Simulation summary

DD-PBE0 on HSE06 geometries predicts that Li on C's site in C (Fd-3m) (charge 0, spin 3/2, about C3v symmetry) (remark: such values missed their lab check; not corrected for spin contamination) has a spin-spin dipolar zero-field splitting parameter D of -357 MHz and a spin-spin ZFS parameter abs(E_SS) of 0.00 MHz.